Calculated properties

Calculations on holmium pentaphosphide (HoP<sub>5</sub>) (space group P2<sub>1</sub>/m) with r2SCAN meta-GGA yield a cell volume per atom of 20 Å3/atom. Calculations on pyrochlore holmium pyrogermanate with r2SCAN meta-GGA yield a cell volume per atom of 11 Å3/atom.